Computed values

PBEsol gives a (0 0 1)-oriented AsCoTe surface [P213] (slab thickness = 11.8 Å) a surface energy of 1.01 J/m2.